Nb2WMoSe8 (space group P3m1) was studied in rVV10, where its average DOS within approximately ±0.4 eV of the Fermi level equals 0.422 states/eV per atom.
Nickel incorporated on the niobium sublattice in L10 NbIr (on 1 of 16 sublattice sites) was studied in r2SCAN+rVV10, where its average DOS within approximately ±0.4 eV of the Fermi level equals 0.715 states/eV per atom.
Within GGA-PBEsol, Al substituting for Pd in Pd2B (space group Pnnm) (1 in 16) is found to have an average DOS within approximately ±0.4 eV of the Fermi level of 0.240 states/eV per atom.
Within r²SCAN, iron incorporated on the copper sublattice (site 2 of 4) in Pt2Cu3 (space group P4/mmm) (8.33% Fe substitution) is found to have an average DOS within approximately ±0.4 eV of the Fermi level of 0.521 states/eV per atom, an electron spin polarization in an energy window around E_F of -6.15 %, a total magnetic moment per cell of 4.191 Bohr magnetons and a largest on-site spin moment of 3.507 Bohr magnetons.
Within r²SCAN, Au substituting for Cu (site 2 of 3) in AgCu5 (space group Cmmm) (1 in 30) is found to have an average DOS within approximately ±0.4 eV of the Fermi level of 0.281 states/eV per atom.
Within HSE, oxygen incorporated on the sulfur sublattice in CaAg2GaS4 (space group I-42m) (on 1 of 16 sublattice sites) is found to have an average DOS within approximately ±0.4 eV of the Fermi level of 0.158 states/eV per atom.
Within SG4, lead incorporated on the molybdenum sublattice in A15 Mo3Al (on 1 of 24 sublattice sites) is found to have an average DOS within approximately ±0.4 eV of the Fermi level of 0.544 states/eV per atom.
Within GGA-PBEsol, Nb3Te (space group Pm-3n) is found to have an average DOS within approximately ±0.4 eV of the Fermi level of 0.508 states/eV per atom, a modulus of rigidity (Hill average) of 96.45 GPa, an E_VRH of 246.2 GPa, a stiffness matrix element C11 of 330.0 GPa, a stiffness matrix element C12 of 110.1 GPa and a stiffness matrix element C44 of 88.37 GPa.
Within GGA-PBEsol, Ba substituting for Sr in Sr2Pt3Sn (space group R-3m) (1 in 8) is found to have an average DOS within approximately ±0.4 eV of the Fermi level of 0.456 states/eV per atom.
Hf3AlCN (space group P-3m1) was studied in GGA-PBEsol, where its average DOS within approximately ±0.4 eV of the Fermi level equals 0.347 states/eV per atom.
Within HSE, a neutral vacant hafnium site in HfZr2MoC4 (space group R3m) (32-atom host supercell) is found to have an average DOS within approximately ±0.4 eV of the Fermi level of 0.290 states/eV per atom.
Within v2-sregTM, a neutral vacant gallium site (site 2 of 8) in Ga8N3P3Sb2 (space group Pm) (32-atom host supercell) is found to have an average DOS within approximately ±0.4 eV of the Fermi level of 0.128 states/eV per atom.